Task: estimate the AM05 result for orthorhombic Ni2 Pd1 (Immm) (ε = +1.5% along [001], all other strain components zero).
Answer: near-Fermi-level density of states (DOS, window half-width ≈ 0.2 eV) 1.785 states/eV per atom, average vF 2.212 10⁵ m/s, spin polarisation in the vicinity of the Fermi level -82.58 % and largest on-site spin moment 0.757 Bohr magnetons